DFT results

the gas-phase reaction MoOCl4 + C6H5OH → MoO(OC6H5)Cl3 + HCl (second reactant: a molecular model of a phenolic hydroxyl; surface modeled: an oxidised carbon mask, or a resist) was studied in transition-state theory with Eckart tunneling on r²SCAN-D4//ωB97X-D3(BJ) (remark: not checked against measurements), where its log10 k_HPL at 100 °C (k in cm³/molecule/s) equals -15.4, its log10 k_HPL at 200 °C (k in cm³/molecule/s) equals -15.4, its log10 k_HPL at 300 °C (k in cm³/molecule/s) equals -15.4 and its log10 k_HPL at 400 °C (k in cm³/molecule/s) equals -15.3.
the gas-phase oxidative addition PtCl2(CO)2 + H2 → PtH2Cl2(CO)2 was studied in transition-state theory with Eckart tunneling on CCSD(T)//ωB97X-D3(BJ) (remark: the same calculation in ωB97M-V missed its lab check on rates; may be far slower at low pressure; its basis overbinds saddles with such heavy atoms, so the barrier is probably too low), where its log10 k_HPL at 100 °C (k in cm³/molecule/s) equals -30.0, its log10 k_HPL at 200 °C (k in cm³/molecule/s) equals -26.1, its log10 k_HPL at 300 °C (k in cm³/molecule/s) equals -23.5 and its log10 k_HPL at 400 °C (k in cm³/molecule/s) equals -21.7.
Within transition-state theory with Eckart tunneling on ωB97M-V//ωB97X-D3(BJ), the gas-phase reaction SiCl(CH3)3 + Si(OH)2(OSiH3)2 → Si(CH3)3(OSi(OH)(OSiH3)2) + HCl (second reactant: a molecular model of a geminal silanol; surface modeled: silica) (remark: not checked against measurements) is found to have a log10 k_HPL at 100 °C (k in cm³/molecule/s) of -30.6, a log10 k_HPL at 200 °C (k in cm³/molecule/s) of -27.8, a log10 k_HPL at 300 °C (k in cm³/molecule/s) of -25.9 and a log10 k_HPL at 400 °C (k in cm³/molecule/s) of -24.5.
the gas-phase ligand exchange RuCl2(CO)3 + AlH3 → RuHCl(CO)3 + AlH2Cl was studied in transition-state theory with Eckart tunneling on CCSD(T)//ωB97X-D3(BJ) (remark: not checked against measurements; in ωB97M-V at 300 °C it's limited by collisions, so only an upper bound; overstated, as the saddle lies below the reactants; the pair may be trapped as a complex; its basis overbinds saddles with such heavy atoms, so the barrier is probably too low), where its log10 k_HPL at 100 °C (k in cm³/molecule/s) equals -9.4, its log10 k_HPL at 200 °C (k in cm³/molecule/s) equals -9.3, its log10 k_HPL at 300 °C (k in cm³/molecule/s) equals -9.3 and its log10 k_HPL at 400 °C (k in cm³/molecule/s) equals -9.2.
Within transition-state theory with Eckart tunneling on PBE0-D3(BJ)//ωB97X-D3(BJ), the gas-phase addition MoO2F2 + H2 → MoH(O)(OH)F2 (remark: not checked against measurements; may be far slower at low pressure) is found to have a log10 k_HPL at 100 °C (k in cm³/molecule/s) of -31.7, a log10 k_HPL at 200 °C (k in cm³/molecule/s) of -27.8, a log10 k_HPL at 300 °C (k in cm³/molecule/s) of -25.1 and a log10 k_HPL at 400 °C (k in cm³/molecule/s) of -23.1.
the vapor-phase ligand metathesis of Ta(CH3)3Cl2 with SiH2Cl2 giving Ta(CH3)2Cl3 and SiH2ClCH3 was studied in transition-state theory with Eckart tunneling on PBE0-D3(BJ)//ωB97X-D3(BJ) (remark: not checked against measurements), where its log10 k_HPL at 100 °C (k in cm³/molecule/s) equals -34.6, its log10 k_HPL at 200 °C (k in cm³/molecule/s) equals -30.6, its log10 k_HPL at 300 °C (k in cm³/molecule/s) equals -27.9 and its log10 k_HPL at 400 °C (k in cm³/molecule/s) equals -25.9.
the gas-phase addition Ta((CH3)3CN)(N(CH3)2)3 + NH3 → Ta((CH3)3CNH)(N(CH3)2)3(NH2) was studied in transition-state theory with Eckart tunneling on r²SCAN-D4//ωB97X-D3(BJ) (remark: not checked against measurements; may be far slower at low pressure), where its log10 k_HPL at 100 °C (k in cm³/molecule/s) equals -19.4, its log10 k_HPL at 200 °C (k in cm³/molecule/s) equals -18.3, its log10 k_HPL at 300 °C (k in cm³/molecule/s) equals -17.5 and its log10 k_HPL at 400 °C (k in cm³/molecule/s) equals -16.8.
the addition MoO2I2(g) + HCHO(g) → Mo(HCOO)(OH)I2(g) was studied in transition-state theory with Eckart tunneling on r²SCAN-D4//ωB97X-D3(BJ) (remark: not checked against measurements; needs a change of spin, so may be far slower; may be far slower at low pressure; a path in another spin may be far faster), where its log10 k_HPL (singlet pathway, T = 100 °C, k in cm³/molecule/s) equals -39.3, its log10 k_HPL (singlet pathway, T = 200 °C, k in cm³/molecule/s) equals -34.7, its log10 k_HPL (singlet pathway, T = 300 °C, k in cm³/molecule/s) equals -31.5 and its log10 k_HPL (singlet pathway, T = 400 °C, k in cm³/molecule/s) equals -29.1.
the gas-phase reaction CoCp(CO) + cyclo[NHSiH2NHSiH2] → CoH(cyclo[NSiH2NHSiH2])Cp(CO) (second reactant: a molecular model of a silazane ring of two Si; surface modeled: silicon nitride) was studied in transition-state theory with Eckart tunneling on PW6B95-D3(BJ)//ωB97X-D3(BJ) (remark: not checked against measurements; a structure keeps a stray imaginary mode; needs a change of spin, so may be far slower), where its log10 k_HPL (singlet pathway, T = 100 °C, k in cm³/molecule/s) equals -28.0, its log10 k_HPL (singlet pathway, T = 200 °C, k in cm³/molecule/s) equals -25.5, its log10 k_HPL (singlet pathway, T = 300 °C, k in cm³/molecule/s) equals -23.8 and its log10 k_HPL (singlet pathway, T = 400 °C, k in cm³/molecule/s) equals -22.6.
Within transition-state theory with Eckart tunneling on r²SCAN-D4//ωB97X-D3(BJ), the gas-phase abstraction SiCl(CH3)3 + H → Si(CH3)3 + HCl is found to have a log10 k_HPL at 100 °C (k in cm³/molecule/s) of -19.0, a log10 k_HPL at 200 °C (k in cm³/molecule/s) of -17.3, a log10 k_HPL at 300 °C (k in cm³/molecule/s) of -16.1 and a log10 k_HPL at 400 °C (k in cm³/molecule/s) of -15.3.
the gas-phase protolysis BCl3 + H2O2 → BCl2OOH + HCl was studied in transition-state theory with Eckart tunneling on PBE0-D3(BJ)//ωB97X-D3(BJ) (remark: the same calculation in ωB97M-V missed its lab check on rates), where its log10 k_HPL at 100 °C (k in cm³/molecule/s) equals -19.6, its log10 k_HPL at 200 °C (k in cm³/molecule/s) equals -18.4, its log10 k_HPL at 300 °C (k in cm³/molecule/s) equals -17.6 and its log10 k_HPL at 400 °C (k in cm³/molecule/s) equals -16.9.
the gas-phase reaction HfCp2Cl2 + cyclo[OSiH2OSiH2] → Hf(OSiH2OSiH2Cl)Cp2Cl (second reactant: a molecular model of a siloxane ring of two Si; surface modeled: silica) was studied in transition-state theory with Eckart tunneling on ωB97M-V//ωB97X-D3(BJ) (remark: not checked against measurements; overstated, as the saddle lies below the reactants), where its log10 k_HPL at 100 °C (k in cm³/molecule/s) equals -12.8, its log10 k_HPL at 200 °C (k in cm³/molecule/s) equals -13.4, its log10 k_HPL at 300 °C (k in cm³/molecule/s) equals -13.8 and its log10 k_HPL at 400 °C (k in cm³/molecule/s) equals -14.0.
Within transition-state theory with Eckart tunneling on ωB97M-V//ωB97X-D3(BJ), the oxidative addition reaction Co(CO)2(NO) + H2O → CoH(OH)(CO)2(NO) in the gas phase (remark: this method missed its lab check on rates; spin-contaminated; may be far slower at low pressure) is found to have a log10 k_HPL at 100 °C (k in cm³/molecule/s) of -33.5, a log10 k_HPL at 200 °C (k in cm³/molecule/s) of -29.2, a log10 k_HPL at 300 °C (k in cm³/molecule/s) of -26.4 and a log10 k_HPL at 400 °C (k in cm³/molecule/s) of -24.3.
Within transition-state theory with Eckart tunneling on ωB97M-V//ωB97X-D3(BJ), the vapor-phase ligand metathesis of WOCl4 with SiH2Cl2 giving WH(O)Cl3 and SiHCl3 (remark: not checked against measurements) is found to have a log10 k_HPL at 100 °C (k in cm³/molecule/s) of -25.8, a log10 k_HPL at 200 °C (k in cm³/molecule/s) of -23.6, a log10 k_HPL at 300 °C (k in cm³/molecule/s) of -22.1 and a log10 k_HPL at 400 °C (k in cm³/molecule/s) of -21.0.
the gas-phase abstraction Al(CH3CH(CH3)O)(CH3)2 + CH3 → Al(CH3C(CH3)O)(CH3)2 + CH4 was studied in transition-state theory with Eckart tunneling on ωB97M-V//ωB97X-D3(BJ), where its log10 k_HPL at 100 °C (k in cm³/molecule/s) equals -17.4, its log10 k_HPL at 200 °C (k in cm³/molecule/s) equals -16.6, its log10 k_HPL at 300 °C (k in cm³/molecule/s) equals -16.0 and its log10 k_HPL at 400 °C (k in cm³/molecule/s) equals -15.5.
the gas-phase ligand exchange ZrCl4 + Zn(C2H5)2 → Zr(C2H5)Cl3 + Zn(C2H5)Cl was studied in transition-state theory with Eckart tunneling on PBE0-D3(BJ)//ωB97X-D3(BJ) (remark: not checked against measurements; overstated, as the saddle lies below the reactants), where its log10 k_HPL at 100 °C (k in cm³/molecule/s) equals -13.2, its log10 k_HPL at 200 °C (k in cm³/molecule/s) equals -13.7, its log10 k_HPL at 300 °C (k in cm³/molecule/s) equals -14.0 and its log10 k_HPL at 400 °C (k in cm³/molecule/s) equals -14.1.
Within transition-state theory with Eckart tunneling on PW6B95-D3(BJ)//ωB97X-D3(BJ), the gas-phase protolysis Zn(CH3)2 + CH3OH → Zn(CH3O)(CH3) + CH4 (remark: the same calculation in ωB97M-V missed its lab check on rates) is found to have a log10 k_HPL at 100 °C (k in cm³/molecule/s) of -22.2, a log10 k_HPL at 200 °C (k in cm³/molecule/s) of -20.4, a log10 k_HPL at 300 °C (k in cm³/molecule/s) of -19.1 and a log10 k_HPL at 400 °C (k in cm³/molecule/s) of -18.1.
the abstraction reaction Al(CH3)2Cl + H → Al(CH2)(CH3)Cl + H2 in the gas phase was studied in transition-state theory with Eckart tunneling on PBE0-D3(BJ)//ωB97X-D3(BJ), where its log10 k_HPL at 100 °C (k in cm³/molecule/s) equals -13.2, its log10 k_HPL at 200 °C (k in cm³/molecule/s) equals -12.7, its log10 k_HPL at 300 °C (k in cm³/molecule/s) equals -12.3 and its log10 k_HPL at 400 °C (k in cm³/molecule/s) equals -12.0.
the gas-phase ligand exchange RhH(CO)4 + SiH2Cl2 → RhCl(CO)4 + SiH3Cl was studied in transition-state theory with Eckart tunneling on ωB97M-V//ωB97X-D3(BJ) (remark: not checked against measurements; part of the path wasn't followed, so the barrier may be higher), where its log10 k_HPL at 100 °C (k in cm³/molecule/s) equals -33.9, its log10 k_HPL at 200 °C (k in cm³/molecule/s) equals -29.8, its log10 k_HPL at 300 °C (k in cm³/molecule/s) equals -27.1 and its log10 k_HPL at 400 °C (k in cm³/molecule/s) equals -25.1.
Within transition-state theory with Eckart tunneling on PBE0-D3(BJ)//ωB97X-D3(BJ), the gas-phase reaction MoO2Br2 + Si(OOH)(OSiH3)3 → MoO2(OOSi(OSiH3)3)Br + HBr (second reactant: a molecular model of a hydroperoxide; surface modeled: silica) (remark: not checked against measurements; another of the model's groups binds in the highest saddle, which may lie too low) is found to have a log10 k_HPL at 100 °C (k in cm³/molecule/s) of -20.6, a log10 k_HPL at 200 °C (k in cm³/molecule/s) of -19.8, a log10 k_HPL at 300 °C (k in cm³/molecule/s) of -19.3 and a log10 k_HPL at 400 °C (k in cm³/molecule/s) of -18.9.
Within transition-state theory with Eckart tunneling on r²SCAN-D4//ωB97X-D3(BJ), the gas-phase oxygen transfer MoO2Br2 + CO → MoOBr2 + CO2 (remark: the same calculation in ωB97M-V missed its lab check on rates; needs a change of spin, so may be far slower) is found to have a log10 k_HPL (singlet pathway, T = 100 °C, k in cm³/molecule/s) of -26.9, a log10 k_HPL (singlet pathway, T = 200 °C, k in cm³/molecule/s) of -24.1, a log10 k_HPL (singlet pathway, T = 300 °C, k in cm³/molecule/s) of -22.2 and a log10 k_HPL (singlet pathway, T = 400 °C, k in cm³/molecule/s) of -20.9.
Within transition-state theory with Eckart tunneling on ωB97M-V//ωB97X-D3(BJ), the gas-phase reaction Si(CH3)3(OCH3) + SiH(OSiH3)3 → SiH(CH3)3 + Si(OCH3)(OSiH3)3 (second reactant: a molecular model of a hydride; surface modeled: silica) (remark: not checked against measurements) is found to have a log10 k_HPL at 100 °C (k in cm³/molecule/s) of -31.9, a log10 k_HPL at 200 °C (k in cm³/molecule/s) of -28.7, a log10 k_HPL at 300 °C (k in cm³/molecule/s) of -26.6 and a log10 k_HPL at 400 °C (k in cm³/molecule/s) of -25.1.
the addition WO2Cl2(g) + BH3(g) → WH(O)(BH2O)Cl2(g) was studied in transition-state theory with Eckart tunneling on PW6B95-D3(BJ)//ωB97X-D3(BJ) (remark: not checked against measurements; in ωB97M-V at 300 °C it's limited by collisions, so only an upper bound; overstated, as the saddle lies below the reactants; may be far slower at low pressure), where its log10 k_HPL at 100 °C (k in cm³/molecule/s) equals -9.2, its log10 k_HPL at 200 °C (k in cm³/molecule/s) equals -9.2, its log10 k_HPL at 300 °C (k in cm³/molecule/s) equals -9.1 and its log10 k_HPL at 400 °C (k in cm³/molecule/s) equals -9.1.
the gas-phase reaction HCl + Si(OH)3(Si(OH)3) → SiH(OH)3 + SiCl(OH)3 (second reactant: a molecular model of an oxygen vacancy, which is an Si-Si bond; surface modeled: silica) was studied in transition-state theory with Eckart tunneling on PW6B95-D3(BJ)//ωB97X-D3(BJ) (remark: not checked against measurements), where its log10 k_HPL at 100 °C (k in cm³/molecule/s) equals -24.4, its log10 k_HPL at 200 °C (k in cm³/molecule/s) equals -22.2, its log10 k_HPL at 300 °C (k in cm³/molecule/s) equals -20.7 and its log10 k_HPL at 400 °C (k in cm³/molecule/s) equals -19.6.
the gas-phase ligand exchange NiCp2 + Al(CH3)3 → Ni(CH3)Cp + Al(CH3)2Cp was studied in transition-state theory with Eckart tunneling on ωB97M-V//ωB97X-D3(BJ) (remark: not checked against measurements; one step's saddle wasn't found in DFT), where its log10 k_HPL at 100 °C (k in cm³/molecule/s) equals -22.7, its log10 k_HPL at 200 °C (k in cm³/molecule/s) equals -19.5, its log10 k_HPL at 300 °C (k in cm³/molecule/s) equals -18.2 and its log10 k_HPL at 400 °C (k in cm³/molecule/s) equals -17.5.
Within transition-state theory with Eckart tunneling on PBE0-D3(BJ)//ωB97X-D3(BJ), the gas-phase protolysis SiH2Cl2 + HCOOH → SiH2ClOCHO + HCl (remark: the same calculation in ωB97M-V missed its lab check on rates) is found to have a log10 k_HPL at 100 °C (k in cm³/molecule/s) of -23.2, a log10 k_HPL at 200 °C (k in cm³/molecule/s) of -21.4, a log10 k_HPL at 300 °C (k in cm³/molecule/s) of -20.2 and a log10 k_HPL at 400 °C (k in cm³/molecule/s) of -19.3.
BBr3 + SiH3 → BBr2 + SiH3Br (abstraction, gas phase) was studied in transition-state theory with Eckart tunneling on CCSD(T)//ωB97X-D3(BJ) (remark: this method's rates of abstraction were about tenfold off measurements; its basis overbinds saddles with such heavy atoms, so the barrier is probably too low), where its log10 k_HPL at 100 °C (k in cm³/molecule/s) equals -18.4, its log10 k_HPL at 200 °C (k in cm³/molecule/s) equals -17.3, its log10 k_HPL at 300 °C (k in cm³/molecule/s) equals -16.7 and its log10 k_HPL at 400 °C (k in cm³/molecule/s) equals -16.2.
Within transition-state theory with Eckart tunneling on PW6B95-D3(BJ)//ωB97X-D3(BJ), the gas-phase reaction RuO4 + SiH(OSiH3)3 → RuO2(OSi(OSiH3)3)(OH) (second reactant: a molecular model of a hydride; surface modeled: silica) (remark: not checked against measurements) is found to have a log10 k_HPL at 100 °C (k in cm³/molecule/s) of -18.0, a log10 k_HPL at 200 °C (k in cm³/molecule/s) of -17.2, a log10 k_HPL at 300 °C (k in cm³/molecule/s) of -16.6 and a log10 k_HPL at 400 °C (k in cm³/molecule/s) of -16.2.
Within transition-state theory with Eckart tunneling on PBE0-D3(BJ)//ωB97X-D3(BJ), the gas-phase reaction C6H5NH2 + cyclo[OSiH2OSiH2OSiH2] → C6H5NHSiH2OSiH2OSiH2OH (second reactant: a molecular model of a siloxane ring of three Si; surface modeled: silica) (remark: not checked against measurements) is found to have a log10 k_HPL at 100 °C (k in cm³/molecule/s) of -30.9, a log10 k_HPL at 200 °C (k in cm³/molecule/s) of -27.6, a log10 k_HPL at 300 °C (k in cm³/molecule/s) of -25.4 and a log10 k_HPL at 400 °C (k in cm³/molecule/s) of -23.9.
the gas-phase reaction CH3CH2OH + SiF(OSiH3)3 → HF + Si(OSiH3)3(OCH2CH3) (second reactant: a molecular model of a fluoride; surface modeled: silica) was studied in transition-state theory with Eckart tunneling on PBE0-D3(BJ)//ωB97X-D3(BJ) (remark: not checked against measurements), where its log10 k_HPL at 100 °C (k in cm³/molecule/s) equals -27.5, its log10 k_HPL at 200 °C (k in cm³/molecule/s) equals -25.1, its log10 k_HPL at 300 °C (k in cm³/molecule/s) equals -23.5 and its log10 k_HPL at 400 °C (k in cm³/molecule/s) equals -22.4.
Within transition-state theory with Eckart tunneling on r²SCAN-D4//ωB97X-D3(BJ), the insertion channel of the gas-phase SiH2 + Si(CH3)4 reaction leading to CH3SiH2Si(CH3)2CH3 (remark: the same calculation in ωB97M-V missed its lab check on rates; may be far slower at low pressure) is found to have a log10 k_HPL at 100 °C (k in cm³/molecule/s) of -16.3, a log10 k_HPL at 200 °C (k in cm³/molecule/s) of -15.7, a log10 k_HPL at 300 °C (k in cm³/molecule/s) of -15.4 and a log10 k_HPL at 400 °C (k in cm³/molecule/s) of -15.1.
Within transition-state theory with Eckart tunneling on CCSD(T)//ωB97X-D3(BJ), the O-transfer channel of the gas-phase RhCl(PF3) + N2O reaction leading to RhOCl(PF3) + N2 (remark: the same calculation in ωB97M-V missed its lab check on rates; its basis overbinds saddles with such heavy atoms, so the barrier is probably too low) is found to have a log10 k_HPL at 100 °C (k in cm³/molecule/s) of -26.2, a log10 k_HPL at 200 °C (k in cm³/molecule/s) of -23.5, a log10 k_HPL at 300 °C (k in cm³/molecule/s) of -21.7 and a log10 k_HPL at 400 °C (k in cm³/molecule/s) of -20.4.